{"compound": "LiNiP", "space_group": "Pnma", "method": "r2SCAN", "first-neighbor distance r(Ni–P) [angstrom]": 2.23, "first-neighbor distance r(Li–P) [angstrom]": 2.58}
{"compound": "orthorhombic Ga3MgBa", "space_group": "Cmcm", "method": "r2SCAN", "maximum ρλ over the transport axes [×10⁻¹⁶ Ω m²]": 38.5}
{"compound": "rhombohedral Zn3RuY2", "space_group": "R-3m", "method": "r2SCAN", "formation energy from the elements [eV atom⁻¹]": -0.4}
{"compound": "rhombohedral CoLaSi2", "space_group": "R-3m", "method": "r2SCAN", "average imaginary part of the interband relative permittivity (800–2500 nm)": 26}
{"compound": "tetragonal ZnRhCoV", "space_group": "P4mm", "method": "r2SCAN", "density of states at the Fermi level [per eV per atom]": 0.58}
{"compound": "orthorhombic ZrZnBa2Te5", "space_group": "Cmc21", "method": "HSE06", "calculated bandgap [eV]": 0.7}
{"compound": "RbPO3", "space_group": "Pnma", "method": "r2SCAN", "effective mass of electrons [m₀]": 0.51}
{"compound": "K4GaBr7", "space_group": "C2", "method": "r2SCAN+rVV10", "cell volume per atom [Å3/atom]": 35}
{"compound": "hexagonal Zn3Pt2RhZr3", "space_group": "P-62m", "method": "r2SCAN", "ħω_p [eV]": 3.27, "r.m.s. Fermi speed [×10⁵ m/s]": 3.34, "electrical resistivity times electron MFP [×10⁻¹⁶ Ω m²]": 16.6, "lowest Drude plasma frequency [eV]": 2.97, "ωp,max [eV]": 3.81, "resistivity–mean free path product along the best axis [×10⁻¹⁶ Ω m²]": 13.2}
{"compound": "Nb5VRu4", "space_group": "C2/m", "method": "r2SCAN", "density of states at the Fermi level [per eV per atom]": 0.65}
{"compound": "monoclinic gallium sesquitelluride", "space_group": "P21/c", "method": "r2SCAN+rVV10", "effective mass of electrons [m₀]": 1.00, "measured": "Ga2Te3 (α, cubic, F-43m): electron mass = 0.39 m_e"}
{"compound": "hexagonal Sn2PdZr6", "space_group": "P-62m", "method": "r2SCAN", "absorption cross section per unit volume of a small sphere in water from 400 to 700 nm [μm²/μm³]": 17, "absorption cross section per unit volume of a small sphere in water from 700 to 1350 nm [μm²/μm³]": 4.8}
{"compound": "(VO)2(SeO3)2·5H2O", "space_group": "C2/c", "method": "r2SCAN+U+rVV10", "Weiss constant θ [K]": -3.3}
{"compound": "CuCd2GaS4", "space_group": "Cm", "method": "r2SCAN", "effective electron mass in the b direction [m₀]": 0.13, "electron m* at 5° relative to the c axis [m₀]": 0.17, "effective mass of electrons at an angle of 5° to the normal of the (100) plane [m₀]": 0.21}
{"compound": "monoclinic KRb2CsI4", "space_group": "P2/m", "method": "r2SCAN shifted to the HSE06 gap with spin–orbit coupling", "long-wavelength refractive index": 1.70, "ε_inf": 2.91, "n at 589 nm": 1.74, "birefringence in the long-wavelength limit": 0.002, "birefringence at a wavelength of 589 nm": 0.002, "Abbe value": 26}
{"compound": "orthorhombic Ga3Pd5La2", "space_group": "Ibam", "method": "r2SCAN", "mean La Bader volume [Å3]": 21.5, "mean Pd Bader volume [Å3]": 21.0, "mean Ga Bader volume [Å3]": 15.3}